1. 4H-SiC, titanium substitutional on silicon next to an oxygen substitutional on carbon, 4H polytype, charge -1, spin 1/2, on the hexagonal site of C and the quasi-cubic site of Si, about Cs symmetry, nucleus: Ti with 1 O at 2.04 Å, 3 C at 2.07 to 2.30 Å and 1 Si at 2.61 Å, part of the defect and with the most spin: HSE06 (remark: transition-metal guests' couplings missed their lab check; much of the isotropic part may be the PAW potential's error; the orbital term is left out, and may be large) smallest-magnitude principal value of the ⁴⁷Ti hyperfine tensor 9.50 MHz, intermediate-magnitude principal value of the ⁴⁷Ti hyperfine tensor 12.4 MHz, ⁴⁷Ti principal hyperfine coupling constant (largest in magnitude) 48.3 MHz, core-polarization contribution to the ⁴⁷Ti isotropic hyperfine coupling 47.8 MHz
2. tetragonal SrTiO3 (#140), manganese substitutional on titanium, charge -1, spin 2, about C1 symmetry, nucleus: Ti with 6 O at 1.83 to 2.04 Å, 3.91 Å from the atom with the most spin: HSE06 (remark: hardly checked against measurements for such a metal; some of the distortion may be the host's own) smallest-magnitude principal value of the ⁴⁷Ti hyperfine tensor -0.66 MHz, intermediate-magnitude principal value of the ⁴⁷Ti hyperfine tensor -0.68 MHz, ⁴⁷Ti principal hyperfine coupling constant (largest in magnitude) -1.35 MHz, core-polarization contribution to the ⁴⁷Ti isotropic hyperfine coupling 0.34 MHz